DFT results

[DFT (PBEsol)] monoclinic Cu2SnS3 in Cm, Cm atomic arrangement: density = 4.818 g/cm³, mean distance to the nearest neighbour = 2.290 Å, lattice constant a = 6.616 Å, lattice constant b = 11.44 Å, lattice constant c = 6.596 Å, β of the conventional cell = 109.3 ° [experiment: Cu2SnS3 (ZnS type, F-43m): density 4.74 g/cm³ (X-ray)]